{"formula": "CuNi3In4", "sg": "Im-3m", "xc": "DFT (PBEsol)", "cell volume per atom [Å³ per atom]": 15}
{"formula": "SnGe6Pb", "sg": "R3m, No. 160", "xc": "r2SCAN meta-GGA", "crystal density [g/cm^3]": 5.974, "mean distance to the closest neighbouring atom [Å]": 2.543, "unit cell dimension a [Å]": 4.163, "lattice constant c [Å]": 42.31, "mean distance d_avg of the 4 nearest atoms from the Pb site [Å]": 2.791}
{"formula": "Mg2PtO4", "sg": "Imma, No. 74", "xc": "HSE12", "calculated VBM–CBM gap [eV]": 3.4}
{"formula": "Ti6Zn2C", "sg": "P4/mmm", "xc": "HSE06 hybrid DFT", "density of electronic states g(E) within roughly 0.2 eV on either side of the Fermi level [states/eV per atom]": 0.525, "Hill shear modulus [GPa]": 98.28, "Hill Young's modulus EH [GPa]": 238.6, "c11 [GPa]": 285.4, "c12 [GPa]": 72.47, "c13 [GPa]": 79.71}
{"formula": "Rb2CuAgZn2Se4", "sg": "C2/m, No. 12", "xc": "DFT (PBEsol)", "cell volume per atom [Å³ per atom]": 26}
{"formula": "NaGeCl3", "sg": "R3c, No. 161", "xc": "GAM", "enthalpy of formation [eV/atom]": -1.3}
{"formula": "NaSrIrH6", "sg": "P3m1, No. 156", "xc": "TM", "cell volume per atom [Å³ per atom]": 11}
{"formula": "MgCeSn", "sg": "I4/mmm", "xc": "r2SCAN meta-GGA", "frequency of the lowest Γ-point optical mode (negative values denote imaginary frequencies) [cm^-1]": 63.92}
{"formula": "SrZn2", "sg": "P6/mmm", "xc": "BEEF-vdW", "remark": "without LO-TO splitting", "ω_max(Γ) [cm^-1]": 142}
{"formula": "YCu3Al2", "sg": "P6/mmm, No. 191", "xc": "r2SCAN meta-GGA", "enthalpy of formation [eV/atom]": -0.4}
{"formula": "Rb2CaF4", "sg": "I4/mmm, No. 139", "xc": "PET-MAD-S 1.6 (machine-learned potential)", "enthalpy of formation [eV/atom]": -3.5}
{"formula": "Ba3Hf2O7", "sg": "I4/mmm", "case": "-0.75% biaxial strain in the (100) plane", "xc": "DFT (PBEsol)", "ΔE vs. the undeformed cell [meV per atom]": 1.661, "average in-plane stress (tensile positive) [GPa]": -2.320}